| Formula | Case | Theory | Remark | Result |
|---|---|---|---|---|
| Si3H8* → SiH3SiH2SiH2* + H* on I-precovered, Si-terminated TaSi2(10-12) (6.5 I/nm²) | supercell area of 1.53 nm² | RPBE//rev-vdW-DF2 | not checked against measurements; the surface itself rearranges; an adsorbed state may be short-lived; it may split as it lands; the search may have missed a lower arrangement of the layer | reaction energy relative to isolated adsorbed species, without coadsorbate interactions 1.91 eV |
| bare tetragonal SrTiO3(001), TiO2-ended | etch step *TiBr + HBr(g) → *TiBr-Br + H (on 1 O) (HBr splitting its H-Br bond; once the site has reacted with 1 HBr), 1.21 nm² cell | HSE06-D3(BJ)//r²SCAN+rVV10 | not checked against measurements; other bonds change too | energy change from the separated reactants to the product -1.89 eV |
| fluorinated bixbyite In2O3(111), with 3.4 F per nm² | ligand transfer F* + Hacac → acac* + HF, which hands acac to a top In atom (originally bonded to 3 O and 3 F), 1.78 nm² cell | HSE06-D3(BJ)//r²SCAN+rVV10 | not checked against measurements; the ligand ends on another atom | energy change of reaction, separated reactants to products after desorption -0.35 eV |
| otherwise H-saturated Ge(001)(2×1) | reaction SiH2Cl* + H* → SiH2* + HCl(g) (elimination from an adsorbed fragment; the group's Cl leaves with the other site's H) at the two atoms of one dimer (Ge-SiH2Cl and Ge-H), 2.56 nm² supercell | rev-vdW-DF2//r²SCAN+rVV10 | not checked against measurements; the path's product lies well above the lowest | energy change of reaction, final state = separated products 2.29 eV; E_rxn, adsorbed final state, no desorption 2.08 eV; desorption energy E_des (gaseous product) 0.21 eV |
| the reaction Al(CH3CH(CH2)CH3)3F* → Al(CH3CH(CH2)CH3)3* + F* on Al/Ru-terminated RuAl(110) | - | optB88-vdW//rev-vdW-DF2 | this method puts whole depositions too far uphill | reaction energy relative to isolated adsorbed species, without coadsorbate interactions -0.04 eV |
| amorphous CaMgSi2O6 | reaction Si-O + HF → Si-F + H-O of one molecule with one Si-O bond, at one 1.62 Å bond picked for a low transition state, with the attacked Si bonded to 4 O, and the leaving O to 1 Si and 2 Mg at angles of 110° and 120° to the bond | rev-vdW-DF2 on r²SCAN+rVV10 geometries | the same calculation in r2SCAN+rVV10 missed its lab check on reaction energies; a learned potential made the glass; other bonds change too; the search is unsure in glasses with a metal; the attacked bond doesn't fully break | reaction energy relative to the gas-phase molecule and the pristine glass (negative = exothermic) -0.64 eV |
| reaction Al(CH3CH(CH2)CH3)(dmap)* → Al(CH3CH(CH2)CH3)* + dmap* on Al/Cu-terminated η2-CuAl(001) (axes b < c < a) | dmap: 1-dimethylamino-2-propoxide | rev-vdW-DF2 | this method puts whole depositions too far uphill | reaction energy relative to isolated adsorbed species, without coadsorbate interactions 0.43 eV |
| reaction Ru(Me-amd)2(CO)2* + O* → Ru(CH3NC(CH3)NCH2)(Me-amd)(CO)2* + OH* on Ru(0001) | Me-amd: N,N'-dimethylacetamidinate | optB88-vdW//rev-vdW-DF2 | this method puts whole depositions too far uphill | reaction energy relative to isolated adsorbed species, without coadsorbate interactions 0.30 eV |
| bare AlN(10-10) surface | reaction WF6 → WF5* + F* (dissociative adsorption), 0.93 nm² supercell | RPBE//r²SCAN+rVV10 | not checked against measurements; other bonds change too | energy change on going from the separated reactants to the product -5.11 eV |
| amorphous SiOCN with 11 at.% H (Si40O40N18C10H14 model) | reaction Si-O + HBr → Si-Br + H-O of one molecule with one Si-O bond, averaged over 3 representative bonds | rev-vdW-DF2 on r²SCAN+rVV10 geometries | the same calculation in r2SCAN+rVV10 missed its lab check on reaction energies; the glass is a bond-switching model; many such bonds gave no path; at some sites the attacked bond doesn't fully break | reaction energy relative to the gas-phase molecule and the pristine glass (negative = exothermic) 1.54 eV |
| BPSG dielectric containing three boron and two phosphorus atoms per 14 silicon atoms (represented by Si28B6P4O75) | reaction B-O + H2S → B-SH + H-O of one molecule with one B-O bond, attack on B in one BO3 unit, breaking a representative 1.35 Å bond to the O that bridges 1 B and 1 Si at 142° | r²SCAN+rVV10 | this method missed its lab check on reaction energies; the glass is a bond-switching model | reaction energy relative to the gas-phase molecule and the pristine glass (negative = exothermic) 0.86 eV |
| bare ZrO2(-111) slab of the monoclinic polymorph | reaction TiCl3* → TiCl2* + Cl* (further dissociation; following TiCl4 → TiCl3* + Cl*; the grafted Ti is bonded to two O of the surface), 1.33 nm² supercell | r²SCAN+rVV10 | not checked against measurements | net energy change on reaction, ΔE -0.11 eV |
| the reaction CCCHCHCC* → CHCHCC* + C2* on Si/Ti-terminated Ti5Si3(0001) | - | RPBE//rev-vdW-DF2 | not checked against measurements; the program warned about an electronic state; an adsorbed atom has sunk below the surface | reaction energy relative to isolated adsorbed species, without coadsorbate interactions -1.63 eV |
| reaction Sc(CH3NCH2)(N(CH3)2)* → Sc(N(CH3)2)* + CH3NCH2* on Sc/Si-terminated ScSi(010) (axes c < a < b) | - | optB88-vdW//rev-vdW-DF2 | this method puts whole depositions too far uphill | reaction energy relative to isolated adsorbed species, without coadsorbate interactions 1.68 eV |
| surface decomposition of CHOH* to COH* + H* on the Al termination of Ni2Al3(10-11) | - | rev-vdW-DF2 | not checked against measurements | reaction energy relative to isolated adsorbed species, without coadsorbate interactions 0.08 eV |
| Nb2O5 (amorphous) | reaction Nb-O + H2 → Nb-H + H-O of one molecule with one Nb-O bond, representative scissile bond of 1.86 Å, attacked Nb center 6-fold coordinated by O, departing O 2-fold by Nb with a bond angle of 145° | r²SCAN on r²SCAN+rVV10 geometries | the same calculation in r2SCAN+rVV10 missed its lab check on reaction energies; a learned potential made the glass; other bonds change too; the search is unsure in glasses with a metal; reducing the cations instead may be far more favourable; the attacked bond doesn't fully break | reaction energy relative to the gas-phase molecule and the pristine glass (negative = exothermic) 1.07 eV |
| dissociation of SiICH3* into SiCH3* and I* on the Si-terminated HfSi(210) surface (lattice parameters b < c < a) | - | optB88-vdW//rev-vdW-DF2 | not checked against measurements | reaction energy relative to isolated adsorbed species, without coadsorbate interactions 0.19 eV |
| clean hexagonal La2O3(0001) | etch step *La + *OH + HBr(g) → *La-Br + H2O(g) (HBr turning OH into H2O; once the site has reacted with 1 HBr), cell area 1.20 nm² | rev-vdW-DF2//r²SCAN+rVV10 | not checked against measurements | ΣE(isolated products) − ΣE(isolated reactants) -0.56 eV |
| (01-12) GaF3 at the fivefold site | ligand transfer F* + AlCl3 → Cl* + AlFCl2, which hands Cl to a top Ga atom (originally bonded to 5 F), 2.01 nm² supercell | HSE06-D3(BJ)//r²SCAN+rVV10 | not checked against measurements; the ligand ends on another atom | energy of the separated products relative to the most strongly bound state found 2.51 eV |
| Si(100)-(2×1):H with one H per dimer atom | etch step (*Si)2(*SiH)SiH + F2(g) → (*Si)2SiHF + *SiHF (F2 breaking the Si-Si dimer bond; doped with As; As in place of a subsurface Si, two bonds from the site), cell area 1.18 nm² | rev-vdW-DF2//r²SCAN+rVV10 | not checked against measurements; a state is metallic, and so sensitive to the k-mesh; for very heavy doping, and the dopant's effect is uncertain by about 0.1 eV | E_rxn (product minus isolated reactants) -7.37 eV |
| AlBrI3* → AlBrI2* + I* on D0₂₃-ZrAl3(110), Al-terminated | - | optB88-vdW//rev-vdW-DF2 | this method puts whole depositions too far uphill | reaction energy relative to isolated adsorbed species, without coadsorbate interactions -1.21 eV |
| CF2C(O)CC(CF3)O(ads) → CF3C(O)CC(CF)O(ads) + F(ads) on the Rh(100) surface | - | optB88-vdW//rev-vdW-DF2 | not checked against measurements | reaction energy relative to isolated adsorbed species, without coadsorbate interactions -0.77 eV |
| hydroxylated m-HfO2(-111) slab carrying 2.3 terminal OH and 2.3 bridging OH groups per square nanometre | reaction O-H* + O-SiH(NMe2)2* → (O)2SiH(NMe2)* + HNMe2 (later ligand exchange; following O-H* + SiH(NMe2)3 → O-SiH(NMe2)2* + HNMe2; the grafted Si is bonded to one O of the surface), cell area 1.31 nm² | rev-vdW-DF2//r²SCAN+rVV10 | not checked against measurements; other bonds change too; the by-product is still bonded | E_adsorbed products − E_reactants, before desorption 0.78 eV |
| clean GaN(000-1)-(2×2) surface with Ga adatoms | reaction PH3(g) → PH2* + H* (dissociative adsorption; PH2 goes to the Ga adatom and H to the N rest atom) at an adatom and the nearest rest atom (bare Ga and bare N), 1.05 nm² supercell | r²SCAN+rVV10 | not checked against measurements | energy change on going from the separated reactants to the product -3.26 eV |